Computed values

[PBE0-D3(BJ)/SMD//B3LYP-D4] H3PO4-assisted Si(NH2)3-NHSi(OH)3 + H2O reaction (aqueous Si–N cleavage, silicon nitride cluster model), associative pathway, 3 additional explicit waters, etchant concentration 1 mol/L (remark: this method missed its lab check; in ωB97M-V/SMD it lies below a neighboring minimum, so is no barrier from that side): G_rel of the 2nd TS (2 H transfers, T = 25 °C, zero at isolated reactants) = -41.1 kJ/mol, Gibbs energy of the seventh transition state relative to the separated reactants (H transfer, 25 °C) = -80.1 kJ/mol
[ωB97M-V/SMD//B3LYP-D4] aqueous cleavage of the Si-Si bond of Si(AsH2)(SiH3)(OH)-SiH3 (a cluster model of silicon with arsenic) by water, pure water, 3 explicit water molecules added, direct reaction, no adduct formed (remark: this method missed its lab check; in ωB97M-V/SMD it lies below a neighboring minimum, so is no barrier from that side): G_rel of the 2nd TS (3 H transfers, T = 25 °C, zero at isolated reactants) = 91.1 kJ/mol
[LC-ωPBE-D3(BJ)/SMD//B3LYP-D4] aqueous oxidation of the Si-Si bond of SiF-Si at a corner of a ten-atom cage cut from silicon and capped with H, as on a (111) face (a cluster model of silicon) by HO2⁻, microsolvated by 3 additional H2O, c(etchant) = 1 mol/L, oxidation in multiple steps (remark: this method missed its lab check; no saddle was found, so a constrained structure stands in for it): ΔG‡ of TS2 (Si–Si scission, 25 °C) measured from the separated reactants = 34.3 kJ/mol
[LC-ωPBE-D3(BJ)/SMD//B3LYP-D4] silicon–oxygen bond rupture by the combined action of HF and H3PO4 in water for the Si(CH3)(OH)2–OSiH3 cluster representing a low-k organosilicate, explicit solvation by 3 extra waters, 1 molar etchant in preassociated form, associative channel (remark: this method missed its lab check; in ωB97M-V/SMD it lies below a neighboring minimum, so is no barrier from that side): G(TS2) − G(separated reactants) for H transfer at 25 °C = 54.5 kJ/mol, ΔG‡ for Si-O bond cleavage via TS3 measured from the separated reactants at 25 °C = 59.5 kJ/mol
[ωB97M-V/SMD//B3LYP-D4] solution-phase Si-Si bond oxidation of SiF3-SiH3 (Si cluster model, oxidizer: H2O2, solvent: water), microsolvated by 3 additional H2O, c(etchant) = 1 mol/L, oxidation in multiple steps (remark: this method missed its lab check; in ωB97M-V/SMD it lies below a neighboring minimum, so is no barrier from that side): G(TS2) − G(separated reactants) for H transfer at 25 °C = 30.1 kJ/mol
[PBE0-D3(BJ)/SMD//B3LYP-D4] Si–Ge bond cleavage in SiH(GeH3)2-GeH3 (a cluster model of SiGe) by HF2⁻ in aqueous solution, associative pathway, 3 additional explicit waters, etchant concentration 1 mol/L (remark: this method missed its lab check; no saddle was found, so a constrained structure stands in for it): ΔG_TS2 relative to the free reactants (Si-Ge breaking, T = 25 °C) = 103.7 kJ/mol
[LC-ωPBE-D3(BJ)/SMD//B3LYP-D4] aqueous cleavage of the Si-O bond of SiF3-OB(OH)3⁻ (a cluster model of borosilicate glass) by water, +3 explicit H2O, pure H2O, associative (remark: this method missed its lab check; in ωB97M-V/SMD it lies below a neighboring minimum, so is no barrier from that side): G(TS2) − G(separated reactants) for H transfer at 25 °C = 14.5 kJ/mol
[ωB97M-V/C-PCM//B3LYP-D4] oxidation of the germanium model compound GeF3–GeH3 at its Ge–Ge bond by the HO2⁻ anion in water, microsolvated by 3 additional H2O, c(etchant) = 1 mol/L, oxidation in multiple steps (remark: this method missed its lab check; in ωB97M-V/SMD it lies below a neighboring minimum, so is no barrier from that side): G(TS2) − ΣG(isolated reactants) for the Ge–O bond-forming step at 25 °C = -53.7 kJ/mol, free energy of TS4 (2 hydrogen transfers) relative to the isolated reactants at 25 °C = -7.6 kJ/mol
[ωB97M-V/C-PCM//B3LYP-D4] Si–O bond scission by HF(aq) at Si(OH)2-O in the Si(OH)2O(SiH2O) ring model of strained SiO2, associative pathway, 3 additional explicit waters, etchant concentration 1 mol/L (remark: this method missed its lab check; in ωB97M-V/SMD it lies below a neighboring minimum, so is no barrier from that side): G(TS2) − G(separated reactants) for Si–O bond breaking with H transfer at 25 °C = -24.7 kJ/mol
[PBE0-D3(BJ)/SMD//B3LYP-D4] aqueous cleavage of the Ge-H bond of GeH(GeH3)2-H (a cluster model of germanium) by water (helped by ethylenediamine), associative pathway, 3 additional explicit waters, etchant concentration 1 mol/L (remark: this method missed its lab check; no saddle was found, so a constrained structure stands in for it): ΔG_TS2 relative to the free reactants (Ge-H breaking, T = 25 °C) = 147.4 kJ/mol
[r²SCAN-D4/SMD//B3LYP-D4] cleavage of the Si–O bond in Si(CH3)3-OSiH3, a molecular model of low-k organosilicate glass, by the HF2⁻ ion in water, associative pathway, 3 additional explicit waters, etchant concentration 1 mol/L (remark: this method missed its lab check; in ωB97M-V/SMD it lies below a neighboring minimum, so is no barrier from that side): G(TS2) − G(separated reactants) for Si–O bond breaking with H transfer at 25 °C = 76.9 kJ/mol
[PBE0-D3(BJ)/SMD//B3LYP-D4] Ge–Si oxidation by HO2⁻(aq) in SiGe modeled as the Ge(SiH3)(OH)2-SiH3 cluster, 1 further explicit water, etchant at 1 mol/L, multistep oxidation (remark: this method missed its lab check; no saddle was found, so a constrained structure stands in for it; with so few waters the separated reactants lie too high, so the etchant seems too reactive): ΔG_TS2 relative to the free reactants (Ge-Si breaking, T = 25 °C) = 6.3 kJ/mol